At the r2SCAN+D3(BJ) level, In₃GaSe₃S (space group P3m1, #156) shows a hole mass (harmonic mean over directions) of 0.270 m_e.